Calculated properties

An In atom (bonded to 6 O at 2.09 to 2.26 Å) in amorphous multicomponent oxide with In, Ga and Zn cations in a mole ratio of 5:1:3 (quenched structure 5, no defects) was studied in HSE06 on r2SCAN geometries (remark: such values missed their lab check, which had only other elements; a learned potential made the glass), where its ¹¹⁵In nuclear quadrupole coupling constant (C_Q) equals -141 MHz.
An In atom (bonded to 5 O; to 6 O without the defect; 2.16 Å from the defect) at an O vacancy with one H 2.9 Å away (charge -1; as H on metal; the missing O was bonded to 3 In and 1 Zn; the metals nearest to the vacant site are In at 1.9 Å, In at 2.1 Å, Zn at 2.2 Å, In at 2.2 Å and In at 3.6 Å) in amorphous multicomponent oxide with In, Ga and Zn cations in a mole ratio of 4:1:1 was studied in DFT (r2SCAN) (remark: such values missed their lab check, which had only other elements; a learned potential made the glass; it may ionize in a larger cell; metals trap two of the electrons, and in HSE06 such forms are almost never as stable as charge +1; the sign means little, as η is near 1), where its ¹¹⁵In nuclear quadrupole coupling constant (C_Q) equals 145 MHz and its electric field gradient asymmetry parameter equals 0.95.